DFT results

r2SCAN meta-GGA predicts that a Zn atom (bonded to 4 O; 2.66 Å from the defect) at interstitial H (charge +1; as a hydroxyl; nearest metals Ga at 2.4 Å, Ga at 2.6 Å, Zn at 2.7 Å, Zn at 2.9 Å and In at 3.2 Å) in underdense amorphous InGaZnO4 of density 4.75 g/cm³ (remark: not checked against measurements; a learned potential made the glass; without the cell's charged background, about 0.2 eV higher per unit of positive charge; with the core hole its sign may differ) has an initial-state Zn 1s binding energy relative to the average for zinc in the defect-free film of 0.65 eV and an initial-state zinc 1s core-electron binding energy minus that of the same atom without the defect of 0.50 eV.